[DFT (r2SCAN)] InGaZnO₄ with an amorphous structure, O atom (neighbours Zn at 1.96 Å (which has 4 O), Zn at 1.97 Å (4 O), In at 2.06 Å (4 O); 2.31 Å from the defect) at interstitial H (charge -1; as H on metal; nearest metals In at 1.8 Å, Zn at 2.0 Å, In at 2.2 Å, In at 2.7 Å and Zn at 2.8 Å) (remark: such values missed their lab check; a learned potential made the glass; usually not the lowest form at this charge): ¹⁷O quadrupolar coupling constant C_Q = -4.73 MHz, quadrupolar asymmetry parameter ηQ = 0.56